Computed values

We ran HSE06+D3(BJ) on the (100) surface of SnGeSiN4 (space group P21/m) (14.2 Å film) and found that its conduction band minimum below the vacuum level is 5.0 eV.
When Mg_Na in NaLiTa2O6 (space group #146) (1 out of 4) is calculated with PBE, the lattice parameter a is 5.359 angstrom, the unit-cell edge length c is 13.89 angstrom, the average of the 6 shortest interatomic distances from the doping site is 2.193 angstrom and the per-atom volume change ΔV/V0 is -1.455 %.